| compound | space group | case | functional | remark | magnetic moment [μB/atom] |
|---|---|---|---|---|---|
| Ba2IrPdO6 | Fm-3m, #225 | in the unit cell of Ba2IrNiO6 | LDA | doubtful: a missing or small moment may come from starting with too little spin, or none | 0.00 |
| VHf2S3Se3 | P3m1 | - | optB88-vdW | - | 0.12 |
| Ti3Cu4 | I4/mmm, #139 | +1% uniaxial deformation along [001] | r2SCAN | - | 0.07 |
| Co3Si | Pm-3m, #221 | +0.75% biaxial strain parallel to (111) | HISS | - | 1.23 |
| Sr2FeCuO6 | R-3 | on the lattice of Sr2FeAuO6 | AM05 | - | 0.41 |
| YCo3B2 | P6/mmm, #191 | in the unit cell of ScCo3B2 | LDA | doubtful | 0.00 |
| Pt2Cu3Ni3 | Fmmm, #69 | - | HSE06 | - | 0.43 |
| MnCo2Ga3 | P4/mmm, #123 | biaxially strained by -3.6% in the (110) plane, cell otherwise fixed | HLE17 | - | 0.42 |